Calculated properties

## magnesium thallium nitride Mg₃TlN (space group Pm3̄m)
DFT-PBEsol results
Hill-averaged Poisson ratio: 0.246
polycrystalline longitudinal sound velocity: 4.798 km s⁻¹
transverse wave speed c$_T$ in a polycrystalline solid: 2.784 km s⁻¹
Θ$_D$ (elastic): 360.9 K

## barium calcium scandium antimonide Ba$_2$CaScSb$_2$ (space group P-4m2)
DFT-PBEsol results
remark: doubtful: the average over energy may be far from the value at the Fermi level itself, and can even change the other way
electronic density of states near the Fermi level (within about 0.4 eV): 1.320 states/eV per atom

## WCo8 (space group I4/mmm)
DFT-r2SCAN results
remark: doubtful
formation energy: 0.12 eV atom⁻¹

## VMoS$_2$Se$_2$ (space group P-6m2)
rVV10 results
formation energy: -0.78 eV atom⁻¹

## Fe-Ga compound Fe$_3$Ga (space group Immm), +2% [010] uniaxial strain, lateral dimensions fixed
DFT (LDA) results
electronic density of states near the Fermi level (within about 0.2 eV): 1.158 states/eV per atom
average band velocity magnitude at E$_F$: 1.946 10⁵ m/s
degree of spin polarisation around E$_F$: -8.38 %
maximum site-projected spin moment: 1.854 Bohr magnetons
E$_{strain}$: 3.387 meV atom⁻¹
applied uniaxial stress (σ > 0 for tension): 5.398 GPa
lab value: unstrained Fe3Ga (Fm-3m): ordered moment 2.18 μB (for Fe, 298 K, site D)

## Mg$_4$InGaBi$_2$N$_8$ (space group Pm)
DFT-PBEsol results
K$_0$: 120 GPa

## sodium indium gallium iodide NaIn$_2$GaI$_4$ (space group P2/m), -1.5% [001] uniaxial strain
DFT-r2SCAN results
cell parameter a: 8.292 Å
b-axis length: 4.754 Å
cell parameter along the c axis: 8.268 Å
theoretical density: 4.473 g/cm³
average nearest-neighbour interatomic distance: 3.319 Å
min. In–1NN distance: 3.447 Å

## aluminum selenide AlSe (space group R-3m)
PET-OMAD-S+D3(BJ) (machine-learned potential) results
remark: without LO-TO splitting
highest optical phonon frequency at Γ: 456 cm-1

## Fe-Co compound Fe$_2$Co (space group I4/mmm)
DFT-HSE06 results
lowest zone-centre optic mode frequency (negative when imaginary): 251.0 cm-1

## Ti3NbMoSi3 (space group P4mm)
DFT-HSE06 results
formation energy: -0.39 eV atom⁻¹

## PbGeS$_2$ (space group Amm2)
r2SCAN+rVV10+SOC results
V/N: 22.6 Å^3/atom

## Al$_3$B$_3$As$_4$Sb$_2$ (space group P3m1), under biaxial strain of -1.5% in the (0001) plane
SG4 results
E$_{strain}$: 4.460 meV atom⁻¹
average of the two in-plane principal stresses (tension taken as positive): -2.483 GPa

## copper magnesium gallium sulfide CuMg$_2$GaS$_4$ (space group I-4)
DFT-r2SCAN results
formation energy: -1.18 eV atom⁻¹

## Ga3AlSbP3 (space group Pm)
DFT-r2SCAN results
computed band gap: 0.64 eV

## Mo-Co compound MoCo (space group P4/mmm), under biaxial strain of +1% in the (001) plane
DFT-PBEsol results
electronic density of states near the Fermi level (within about 0.2 eV): 0.698 states/eV per atom
average band velocity magnitude at E$_F$: 4.861 10⁵ m/s
E$_{strain}$: 3.593 meV atom⁻¹
average of the two in-plane principal stresses (tension taken as positive): 4.723 GPa

## InIBr2 (space group Cm)
HSE06+D3 results
V/N: 36.0 Å^3/atom